Computed values

compound	symmetry	theory	remark	result
cubic NaCu<sub>3</sub>TiSe<sub>4</sub>	P-43m	r2SCAN meta-GGA	-	avg. Bader vol. (Na) 9.6 Å^3; avg. Bader vol. (Cu) 16.4 Å^3; avg. Bader vol. (Ti) 10.1 Å^3; avg. Bader vol. (Se) 33.1 Å^3
LaYRh4Si4	P4/mmm	r2SCAN meta-GGA	metallic, and in good metals electrons carry most of the heat	Pugh's ductility index (B/G) 1.62; v<sub>l</sub> 5.92 km s⁻¹; shear wave velocity 3.45 km s⁻¹; Debye-averaged speed of sound 3.82 km s⁻¹; θ<sub>D</sub> 443 K; κ<sub>min</sub> 1.1 W/(m K)